Simulation summary

wurtzite GaN (P63mc), Li on Ga's site next to O on N's site, charge +1, spin 1, about C1 symmetry, nucleus: Ga with 4 N at 1.93 to 1.95 Å, 1.95 Å from the atom with the most spin, the highest in isotropic coupling's size of 3 such by r2SCAN on HSE06 geometries (remark: the isotropic part lacks core polarization; in a test radical the isotropic part was over 25% off the all-electron value) -> isotropic hyperfine parameter a(⁶⁹Ga) -54.7 MHz, b(⁶⁹Ga) (axial hf term, A∥ = a + 2b) 1.41 MHz